Computed values

1. noncrystalline SiO₂ surface with 4.1 OH per 100 Å², etch step (*O)SiF3 + HBr(g) → *OH + SiBrF3(g) (HBr breaking the last Si-O back bond; once the site has reacted with 2 HF), at the silicon atom originally bound to fluorine at 1.56, 1.57 and 1.57 Å and to oxygen at 1.60 Å, with the 1.60 Å bond being cleaved, 1.45 nm² slab model: rev-vdW-DF2//r2SCAN+rVV10 (remark: r2SCAN+rVV10 missed its lab check on barriers; a lower path may exist; one patch of a glass that a learned potential made; one site of one small amorphous model; the surface is metastable, as it has a lower form) forward barrier from the adsorbed state 1.18 eV, saddle-point energy relative to the separated-reactant asymptote 0.82 eV, backward activation energy Ea,b (adsorbed products as reference) 0.68 eV
2. Si(001)-(2×1):H surface, apart from the reacting sites, reaction GeH3* + H* → GeH2* + H2(g) (elimination from an adsorbed fragment; the group's H leaves with the other site's H) at neighbouring atoms of two dimers in one row (Si-GeH3 and Si-H), surface supercell of 2.36 nm²: RPBE//r2SCAN+rVV10 (remark: not checked against measurements) activation energy barrier (Ea) 2.71 eV, energy barrier of the reverse surface reaction, from adsorbed products 1.75 eV